Formula & Space group & System & Functional & Calculated E_gap [eV] \\
\hline
GaCu₂Mn & Fm3̄m & (1 1 0) facet, 4.1 Å thick film & HSE & 0.00 \\